SrCu2O4 in I41/a by r²SCAN -> volume 12 Å³ per atom
ZnSbP in I212121 by GGA-PBEsol -> density of states within about 0.2 eV of the Fermi level 0.016 states/eV per atom
epsilon-Bi₂O₃ in #56, ε_biax = -3% in the (100) plane by MACE-MPA-0 (machine-learned potential) (remark: doubtful: it relaxed to a cell whose proportions differ from the given one's by over 8%) -> energy relative to the unstrained cell 7.092 meV/atom, mean in-plane stress, positive in tension -1.883 GPa
La₂O₂Pt in #139 by AM05 -> volume 20 Å³ per atom